Computed values

alpha-Al₂O₃ (R3̄c), substitutional Zr impurity at the Al site adjacent to a substitutional Y impurity at the Al site, charge 0, spin 1/2, about C3 symmetry, nucleus: O with 2 Al at 1.83 to 1.84 Å, 1 Zr at 2.16 Å and 1 Y at 2.28 Å, 2.16 Å from the atom with the most spin, mean of 3 alike by DD-PBE0 on HSE06 geometries → ¹⁷O isotropic hyperfine coupling constant -4.26 MHz, axial component of the ¹⁷O hyperfine tensor, (A∥ − A_iso)/2 -3.82 MHz, e²qQ/h for ¹⁷O -3.41 MHz, integrated spin magnetization in the atom's Voronoi volume 0.042 electrons
monoclinic ZrO₂ (P2₁/c), substitutional Si impurity at the Zr site adjacent to a substitutional N impurity at the O site, charge +2, spin 1/2, on the O site with 3 Zr at a mean 2.09 Å, about C1 symmetry, nucleus: O with 3 Zr at 2.05 to 2.13 Å, 2.66 Å from the atom with the most spin by r2SCAN on HSE06 geometries (remark: in a test radical the isotropic part was over 25% off the all-electron value) → ¹⁷O isotropic hyperfine coupling constant -14.6 MHz, axial component of the ¹⁷O hyperfine tensor, (A∥ − A_iso)/2 -3.38 MHz
monoclinic HfO₂, F interstitial adjacent to a substitutional S impurity at the O site, charge 0, spin 1/2, on the O site with 3 Hf at a mean 2.08 Å, about C1 symmetry, nucleus: O with 3 Hf at 2.11 to 2.14 Å and 1 S at 2.24 Å, 2.24 Å from the atom with the most spin by DD-PBE0 on HSE06 geometries (remark: this charge is never the stable one) → ¹⁷O isotropic hyperfine coupling constant -88.3 MHz, axial component of the ¹⁷O hyperfine tensor, (A∥ − A_iso)/2 -42.2 MHz, e²qQ/h for ¹⁷O -2.88 MHz, integrated spin magnetization in the atom's Voronoi volume 0.251 electrons